Calculated properties

* O₃(ad) → O₂(ad) + O(ad) on EtCp/Ir(111) (EtCp precoverage 1.2 × 10¹⁴ cm⁻²), cell cross-section 1.61 nm^2: harmonic transition-state theory on rev-vdW-DF2 (remark: this method missed its lab check on clean surfaces' barriers; no saddle, as the path falls straight to the products) log10 of the backward rate constant in site⁻¹ s⁻¹ at 300 °C and unit coverages -5.1, common logarithm of the reaction probability per surface collision from the gas phase at 300 °C, layer blocking not included 0.0
* surface reaction RuH₂(PF₃)₂_ads → RuH(PF₃)₂_ads + H_ads on RuAl(110), Al/Ru termination: harmonic transition-state theory on RPBE//rev-vdW-DF2 log10 of the backward rate constant in site⁻¹ s⁻¹ at 300 °C and unit coverages 10.6
* dissociation of adsorbed SiH₃CH₃ into adsorbed SiH₂CH₃ and H on PF₃-precovered Ni/Si-terminated NiSi(111) (2.6 PF₃/nm²), cell cross-section 1.16 nm^2: harmonic transition-state theory on r²SCAN+rVV10//rev-vdW-DF2 (remark: the same calculation in rev-vdW-DF2 missed its lab check on clean surfaces' barriers; the layer rearranges into a higher form than its reference, and a lower one may exist) log10 of the backward rate constant in site⁻¹ s⁻¹ at 300 °C and unit coverages -0.7
* reaction Ir(C2H4)2(Cp)* → Ir(cyclo[CCHCHCHCH])(C2H4)2* + H* on Al/Ir-terminated IrAl(110): harmonic transition-state theory on RPBE//rev-vdW-DF2 (remark: an adsorbate's ring lies on the surface, and has nearly left its metal) log10 of the backward rate constant in site⁻¹ s⁻¹ at 300 °C and unit coverages 3.3
* reaction HCl* → Cl* + H* on Ru/Si-terminated CsCl-type RuSi(110) precovered with 3.1 Cl per nm², cell cross-section 0.97 nm^2: harmonic transition-state theory on RPBE//rev-vdW-DF2 log10 of the backward rate constant in site⁻¹ s⁻¹ at 300 °C and unit coverages 5.2
* reaction SiClN(C(CH3)(NCH3))(CH3)* → Me-amd* + SiCl* on Sc/Si-terminated ScSi(010) (axes c < a < b), Me-amd: N,N'-dimethylacetamidinate: harmonic transition-state theory on rev-vdW-DF2 (remark: this method missed its lab check on barriers; a bond is so stretched that an adsorbate may be little more than its pieces; the barrier may be far too high, as the path may not begin at the reactant's lowest pose) log10 of the backward rate constant in site⁻¹ s⁻¹ at 300 °C and unit coverages -2.5
* the reaction Al(CH3)3* → Al(CH3)2* + CH3* on Al-terminated γ-TiAl(110) precovered with 8.8 Cl per nm², 1.37 nm² cell: harmonic transition-state theory on r²SCAN+rVV10//rev-vdW-DF2 (remark: the same calculation in rev-vdW-DF2 missed its lab check on clean surfaces' barriers; the surface itself rearranges; the layer rearranges into a lower form than its reference; the layer has a lower arrangement that the search missed; counts from the reactant's rearranged layer; the search may have missed a lower arrangement of the layer; may include a further rebuilding of the surface; the layer is metastable; the slab's lower magnetic state isn't used) log10 of the backward rate constant in site⁻¹ s⁻¹ at 300 °C and unit coverages 1.6
* elementary step HCOOH* → CHOH* + O* on CH₃-covered Ru(0001) with 5.9 preadsorbed CH₃ per nm², cell cross-section 1.02 nm^2: harmonic transition-state theory on rev-vdW-DF2 (remark: this method missed its lab check on clean surfaces' barriers; an adsorbed state may be short-lived) log10 of the backward rate constant in site⁻¹ s⁻¹ at 300 °C and unit coverages 3.6
* elementary step SiH₂I₂* → SiHI₂* + H* on the Ir-precovered (19.1 per nm²) Si-terminated IrSi(011) surface, axes b < a < c, cell cross-section 1.57 nm^2: harmonic transition-state theory on rev-vdW-DF2 (remark: this method missed its lab check on clean surfaces' barriers; the surface itself rearranges; an adsorbed state may be short-lived; the saddle has no imaginary mode on a rigid slab) log10 of the backward rate constant in site⁻¹ s⁻¹ at 300 °C and unit coverages -6.0
* dissociation of adsorbed SiH₂I₂ into adsorbed SiHI₂ and H on CO-precovered Co/Si-terminated CoSi(100) (3.4 CO/nm²), cell cross-section 1.17 nm^2: harmonic transition-state theory on rev-vdW-DF2 (remark: this method missed its lab check on clean surfaces' barriers) log10 of the backward rate constant in site⁻¹ s⁻¹ at 300 °C and unit coverages 11.0, common logarithm of the reaction probability per surface collision from the gas phase at 300 °C, layer blocking not included 0.0
* HI* dissociation into H* and I* on O-precovered, Si-terminated tetragonal WSi₂(112) (14.5 O/nm²), cell cross-section 1.24 nm^2: harmonic transition-state theory on r²SCAN+rVV10//rev-vdW-DF2 (remark: the same calculation in rev-vdW-DF2 missed its lab check on clean surfaces' barriers; the surface itself rearranges; the layer rearranges into a lower form than its reference; the layer has a lower arrangement that the search missed; the barrier may be too high, as the path starts above the reactants' lowest state; the layer rearranges into a higher form than its reference, and a lower one may exist; may include a further rebuilding of the surface) log10 of the backward rate constant in site⁻¹ s⁻¹ at 300 °C and unit coverages -13.1
* the reaction SiH4* → SiH3* + H* on Rh(111) precovered with 1.3 hfac per nm², 1.57 nm² cell, hfac: hexafluoroacetylacetonate: harmonic transition-state theory on rev-vdW-DF2 (remark: this method missed its lab check on clean surfaces' barriers; no saddle, as the path falls straight to the products; further bonds break past the saddle) log10 of the backward rate constant in site⁻¹ s⁻¹ at 300 °C and unit coverages -9.8, common logarithm of the reaction probability per surface collision from the gas phase at 300 °C, layer blocking not included -0.2
* bond cleavage in Ta(NH₂)I₃* yielding Ta(NH)I₃* + H* on ε-TaN(101̄1) terminated by N atoms: harmonic transition-state theory on rev-vdW-DF2 (remark: this method missed its lab check on barriers; a pose with a barely broken bond is lower; the barrier may be far too high, as the path may not begin at the reactant's lowest pose; no saddle was found on the path; further bonds break past the saddle) log10 of the backward rate constant in site⁻¹ s⁻¹ at 300 °C and unit coverages 6.4
* SiH₃Cl(ads) → SiH₂Cl(ads) + H(ads) on Si-terminated Mo₃Si(110), N(CH₃)₂-precovered at 3.7 nm⁻², cell cross-section 1.35 nm^2: harmonic transition-state theory on r²SCAN+rVV10//rev-vdW-DF2 (remark: the same calculation in rev-vdW-DF2 missed its lab check on clean surfaces' barriers; the layer rearranges into a higher form than its reference, and a lower one may exist; the search may have missed a lower arrangement of the layer) log10 of the backward rate constant in site⁻¹ s⁻¹ at 300 °C and unit coverages 12.9, common logarithm of the reaction probability per surface collision from the gas phase at 300 °C, layer blocking not included 0.0
* the reaction H2O2* → 2 OH* on Mo(110): harmonic transition-state theory on r²SCAN+rVV10//rev-vdW-DF2 (remark: the same calculation in rev-vdW-DF2 missed its lab check on barriers; no saddle, as the path falls straight to the products; a reactant or product has no intact minimum) log10 of the backward rate constant in site⁻¹ s⁻¹ at 300 °C and unit coverages -36.2
* the reaction SiH2* → SiH* + H* on Si-terminated tetragonal MoSi2(112): harmonic transition-state theory on optB88-vdW//rev-vdW-DF2 (remark: the same calculation in rev-vdW-DF2 missed its lab check on barriers; the surface itself rearranges) log10 of the backward rate constant in site⁻¹ s⁻¹ at 300 °C and unit coverages 6.5
* dissociation of HCN* into CH* and N* on the Si-terminated TaSi₂(101̄2) surface precovered with 7.9 Si atoms/nm², cell cross-section 1.53 nm^2: harmonic transition-state theory on rev-vdW-DF2 (remark: this method missed its lab check on clean surfaces' barriers; the surface itself rearranges) log10 of the backward rate constant in site⁻¹ s⁻¹ at 300 °C and unit coverages -3.8
* the reaction CuI* + H* → Cu* + HI* on Al-terminated θ-CuAl2(001) precovered with 19.2 H per nm², 1.46 nm² cell: harmonic transition-state theory on rev-vdW-DF2 (remark: this method missed its lab check on clean surfaces' barriers; the surface itself rearranges; the layer rearranges into a higher form than its reference, and a lower one may exist; the path's real top is probably higher; only an estimate, as no saddle converged) log10 of the backward rate constant in site⁻¹ s⁻¹ at 300 °C and unit coverages 8.2
* the reaction CCHCHCC* → CHCHC* + C2* on Si/Ti-terminated Ti5Si3(0001): harmonic transition-state theory on rev-vdW-DF2 (remark: this method missed its lab check on barriers; the program warned about an electronic state; an adsorbed atom has sunk below the surface) log10 of the backward rate constant in site⁻¹ s⁻¹ at 300 °C and unit coverages -16.2
* W(CO)₄(a) → W(CO)₃(a) + CO(a) on the tungsten (110) surface: harmonic transition-state theory on r²SCAN+rVV10//rev-vdW-DF2 (remark: the same calculation in rev-vdW-DF2 missed its lab check on barriers) log10 of the backward rate constant in site⁻¹ s⁻¹ at 300 °C and unit coverages 1.9
* transfer of one H atom from adsorbed cyclo[CH₂CH₂CH₂CH₂CH₂] to the surface, giving cyclo[CH₂CH₂CH₂CH₂CH]*, on the aluminum-terminated (100) facet of NiAl: harmonic transition-state theory on RPBE//rev-vdW-DF2 log10 of the backward rate constant in site⁻¹ s⁻¹ at 300 °C and unit coverages 0.7, reactive sticking coefficient at 300 °C (log10) -13.5
* the reaction Ni(cyclo[CCHCHCHCH])(CH2CHCH2)* → Ni(CH2CHCH2)* + cyclo[CCHCHCHCH]* on Al-terminated Ni2Al3(10-11): harmonic transition-state theory on rev-vdW-DF2 (remark: this method missed its lab check on barriers) log10 of the backward rate constant in site⁻¹ s⁻¹ at 300 °C and unit coverages 7.0
* reaction H2* → 2 H* on Si-terminated MnP-type RhSi(011) (axes b < a < c) precovered with 8.8 Cl per nm², cell cross-section 1.58 nm^2: harmonic transition-state theory on RPBE//rev-vdW-DF2 log10 of the backward rate constant in site⁻¹ s⁻¹ at 300 °C and unit coverages 7.9, common logarithm of the reaction probability per surface collision from the gas phase at 300 °C, layer blocking not included -4.4
* the reaction Hf(cyclo[CCHCHCHCH])(CH3)2(Cp)* → Hf(CH3)2(Cp)* + cyclo[CCHCHCHCH]* on Si-terminated HfSi(210) (axes b < c < a): harmonic transition-state theory on rev-vdW-DF2 (remark: this method missed its lab check on barriers) log10 of the backward rate constant in site⁻¹ s⁻¹ at 300 °C and unit coverages -1.3